formula & system & theory & remark & initial-state O 1s core-level binding-energy shift relative to the perfect crystal (single atom 3.2 Å from the defect center, lower value of the 2 inequivalent sites at that distance) [eV] & initial-state O 1s core-level binding energy shift relative to the pristine crystal for an atom 3.2 Å from the defect center (higher value of 2 inequivalent site types at that distance) [eV] & initial-state O 1s core-level binding energy shift relative to the pristine crystal for an atom 3.4 Å from the defect center [eV] & initial-state O 1s core-level binding energy shift relative to the pristine crystal for an atom 3.5 Å from the defect center [eV] & initial-state O 1s core-level binding-energy shift relative to the perfect crystal (single atom 3.9 Å from the defect center, lower value of the 2 inequivalent sites at that distance) [eV] & initial-state O 1s core-level binding energy shift relative to the pristine crystal for an atom 3.9 Å from the defect center (higher value of 2 inequivalent site types at that distance) [eV] \\
\hline
monoclinic hafnium(IV) oxide & complex formed by Al replacing Hf and Ca replacing Hf, charge -3 & r2SCAN & such values missed their lab check & -1.07 & -0.84 & -1.46 & -0.76 & -0.91 & -0.56 \\